Simulation summary

amorphous SiO2 with 4.1 F per nm², etch step (*O)2SiF2 + CF2(g) → (*O)SiF2-CF2-*O (CF2 inserting into the Si-O back bond), at a site with one Si that starts bonded to F at 1.56, F at 1.58, O at 1.60 and O at 1.61 Å, whose 1.61 Å bond breaks, 1.45 nm² cell | r2SCAN+rVV10 (remark: not checked against measurements; one patch of a glass that a learned potential made; one site of one small amorphous model; the surface is metastable, as it has a lower form) | ΔE_ads prior to reaction (< 0 when bound): -0.32 eV | product energy minus the sum of the isolated reactant energies: -0.75 eV | reaction energy from separated reactants to product at the most favorable site found: -0.91 eV
the aqueous reaction H2O2 + SiF(OH)2(SiH3) → H2O + SiF(OH)2(OSiH3), undissociated molecules at 1 mol/L in pure water, no explicit solvent | ωB97M-V/SMD//B3LYP-D4 (remark: checked against only a few measurements) | free energy of reaction ΔGr (T = 25 °C): -544.1 kJ mol⁻¹ | ΔE_elec of reaction: -560.6 kJ mol⁻¹
a-Si3N4 with 4.3 NH2/nm² and 4.3 NH/nm², reaction [C5H7O2]* + Hf(NO3)4 → NO3* + [C5H7O2]Hf(NO3)3 at a full inhibitor layer of acetylacetone (enol) (bound by Hacac + NH2* → C5H7O2* + NH3; 3.4 per nm²), surface cell area 1.16 nm² | rev-vdW-DF2//r2SCAN+rVV10 (remark: not checked against measurements; its edge-sharing tetrahedra may be unusually reactive; one patch of a glass that a learned potential made; the slab has a lower form) | reaction energy to the adsorbed products, relative to the separated reactants: -0.48 eV | overall energy change of reaction from isolated reactants to isolated products: -0.60 eV
aqueous conversion of [CrCl2(OH)3(H2O)]²⁻ (octahedral, quartet) to [CrCl2(OH)3]²⁻ (square pyramidal, quartet), reaction balanced with liquid water | LC-ωPBE-D3(BJ)/SMD//B3LYP-D4 with no outer waters (remark: not checked against measurements) | standard-state Gibbs free energy change (25 °C): 10.3 kJ mol⁻¹
Cu(111) (clean surface), reaction SiMe2(nOct)(NMe2) → C12H28NSi* + H* (by C-H scission; SiMe2(nOct)(NMe2) = (dimethylamino)dimethyl(octyl)silane), surface cell area 1.48 nm² | rev-vdW-DF2//r2SCAN+rVV10 (remark: not checked against measurements) | reaction energy from the separated reactants to the adsorbed products, with the surface annealed: -0.88 eV
SiH3 on Ru(10-15) | rev-vdW-DF2 (remark: this method missed its lab check; some starts fell apart, so it may be short-lived) | formation energy referenced to gas-phase SiH4 and H2: -2.43 eV
Hg substituting for Al at the Σ7 (321)[-111] symmetric tilt grain boundary in fcc Al, 0.30 nm² of GB area per Hg atom, stretched perpendicular to the GB plane at 0 K, in-plane lattice parameters fixed, bicrystal of 52 sites, 4.9 Å minimum width, GBs 14 Å apart, strain measured from the undoped bicrystal length, tension taken as positive | PBEsol | normal stress σ at a strain of 0%: -0.9 GPa | normal stress σ at a strain of 3%: 2.0 GPa | normal stress σ at a strain of 6%: 4.2 GPa | normal stress σ at a strain of 9%: 5.7 GPa | normal stress σ at a strain of 12%: 6.9 GPa | normal stress σ at a strain of 15%: 7.8 GPa
amorphous In2O3, O atom (bonded to 4 In at 2.18 to 2.34 Å), quenched, defect-free, sample ID 3 | LAK on r2SCAN geometries (remark: such values missed their lab check; a learned potential made the glass) | ¹⁷O NMR quadrupolar coupling parameter C_Q: 1.80 MHz
cubic intermetallic NiAl [Pm-3m, #221], Cu_Ni center | PBEsol on r2SCAN geometries (remark: not checked against measurements) | defect formation energy of dissolved Cu, chemical potentials fixed by bulk Cu and bulk Ni: 0.79 eV
H-passivated Si(100)-(2×1), each dimer atom bonded to one H, reaction Si-H* + MoCl5 → Si-MoCl4* + HCl (ligand exchange on a hydrogen-ended surface), 1.18 nm² supercell | RPBE//r2SCAN+rVV10 (remark: not checked against measurements) | adsorption energy of the reactant before it reacts (negative values mean binding): 0.55 eV | reaction energy after desorption of the gaseous product, relative to the separated reactants: 0.67 eV | E_rxn with the gaseous product still adsorbed, relative to the separated reactants: 0.88 eV | energy of desorption of the gaseous product: -0.22 eV
amorphous Ga-Zn mixed oxide with a molar Ga-to-Zn ratio of 5:1, Zn atom (neighbours O at 1.91, 1.91, 1.95 and 2.48 Å; nearest metal Ga at 3.02 Å; 4.51 Å from the defect) at an O vacancy (charge +1; the missing O was bonded to 3 Ga; nearest metals Ga at 1.7 Å, Ga at 1.8 Å, Ga at 2.3 Å, Ga at 3.4 Å and Ga at 3.4 Å) | r²SCAN (remark: a learned potential made the glass; this form is never the stable one in HSE06) | atomic s spin population ρs in the PAW sphere: 0.003 electrons | p-orbital spin population in the atom's PAW sphere: 0.002 electrons | d component of the site-projected spin magnetisation (PAW sphere): 0.003 electrons
Br-precovered Mo(110) (3.6 Br per nm²) with adsorbed H2, supercell area of 1.12 nm² | r2SCAN+rVV10//rev-vdW-DF2 (remark: the same calculation in rev-vdW-DF2 missed its lab check on clean surfaces) | adsorbate binding energy (negative = attractive): -0.44 eV
low-density non-crystalline InGaZnO4 (mass density 5.53 g/cm³), In atom (bonded to 6 O; 2.84 Å from the defect) at interstitial H (charge -1; as a hydroxyl; nearest metals Zn at 2.4 Å, Zn at 2.6 Å, In at 2.8 Å, Zn at 3.2 Å and In at 3.3 Å) | LAK on r2SCAN geometries (remark: such values missed their lab check, which had only other elements; a learned potential made the glass; metals trap two of the electrons, and in HSE06 such forms are almost never as stable as charge +1; the sign means little, as η is near 1) | C_Q(¹¹⁵In): 160 MHz
L12 Ir3Ti | r2SCAN+SOC + Boltzmann transport (remark: the same calculation in r2SCAN missed its lab check) | electron mean free path λ at 295 K, from the ρλ product and the phonon-limited resistivity: 6.10 nm | current-weighted electron MFP at 295 K: 7.22 nm
tetragonal (P42/nmc) ZrO2 with Gd on 3.12% of the cation sites and F on 1.56% of the anion sites, stress-free, one quasi-random Zr31GdO63F cell | r²SCAN (remark: not checked against measurements; 4f levels left out) | calculated band gap (counting any defect levels): 4.6 eV
baddeleyite-type HfO2, nearest-neighbor Sn_Hf–V_O pair, O sublattice position coordinated by 3 Hf atoms, mean separation 2.08 Å, total spin magnetization 1 μB (charge state +1), 0 μB (charge state 0) | r²SCAN (remark: one charge is never the lowest (negative U)) | total mass-weighted distortion ΔQ (+1/0): 4.83 amu^½ Å | maximum atomic displacement between charge states +1 and 0: 0.39 Å
rhombohedral AlLaO3 [R-3c, #167], Mg_Al center, charge -1, atom: Al with 6 O at 1.84 to 1.92 Å, 3.8 Å from the defect | PBEsol ΔSCF on r2SCAN geometries (remark: such values missed their lab check, which had only other elements) | binding-energy shift of the Al 2p photoemission peak from its position in the defect-free material: -0.25 eV
magnesium and tantalum co-doped GaN, hexagonal BN-like polymorph with planarity enforced, 33.3% and 16.7% of cation sites respectively, fully relaxed Ga24Mg16Ta8N48 supercell, one special quasi-random structure | HSE06 on r2SCAN+rVV10 geometries (remark: not checked against measurements) | energy above the wurtzite phase: 119.0 meV per formula unit
unsupported 6-cation-layer (001) slab cleaved from ferroelectric o-HfO2 (Pca21), Ti-doped in the outermost cation plane of the positive polar face, 1 Hf replaced per 1×2 cell of 52 Å², 2 OH⁻ per cell added to that face and 2 H⁺ to the negative face, polar axis c | LDA on r2SCAN+rVV10 geometries (remark: not checked against measurements) | dopant solution energy (rutile TiO2 consumed, monoclinic HfO2 formed): -0.740 eV per Ti
Ir(111) with a quarter monolayer of O adsorbed at fcc hollows in a (2×2) pattern, O atom (bonded to N) of intact adsorbed N2O, at a coverage of 0.98/nm² | PBEsol ΔSCF on r2SCAN+rVV10 geometries (remark: not checked against measurements; at best metastable, as a reacted form is lower) | ΔEB(O 1s) relative to N-bonded O in N2O gas with the surface's pre-adsorption work function added: -2.71 eV
gaseous Mg(NMe2)2⁻, doublet, anion of: bis(dimethylamido)magnesium | ωB97X-D3(BJ) | centre-to-ligand Mg–N distance: 1.975 Å | angle N-Mg-N: 117 deg
tetragonal ZnI2 (zinc iodide) [I4_1/acd, #142] | rev-vdW-DF2 | atomic volume: 37 Å3/atom
hydroxylated monoclinic ZrO2(-111), with 4.5 bridging OH per nm², C atom (bonded to H and 2 O, and to O of the surface) of intact adsorbed HCOOH, coverage 0.75 per nm² | HSE06 ΔSCF on r2SCAN+rVV10 geometries (remark: its lab check passed, but had no case like this; at best metastable, as a reacted form is lower; a bond of the surface opens) | BE(C 1s) relative to E_vac of the surface prior to adsorption (single-line experimental calibration): 293.82 eV
4H-SiC [P6_3mc, #186], Co_Si center, at the h site of Si, total magnetic moment 3 μ_B for q = 0 and 4 μ_B for q = -1, metastable configuration for q = 0 | r²SCAN (remark: the spin is unsure; a lower electronic state was found; such barriers missed their lab check, and real ones can be far lower) | classical electron-capture energy barrier from the crossing of the configuration-coordinate curves, initial charge 0: 1.68 eV | electron capture barrier from Marcus theory (initial charge state 0): 1.99 eV | hole capture barrier from Marcus theory (initial charge state -1): 0.24 eV